PBE+D3(BJ) run on α-cristobalite SiO2 (P41212) (remark: doubtful: it includes the strain energy of another functional's geometry) finished: relative total energy (P6422 phase taken as zero) = -7.72 meV/atom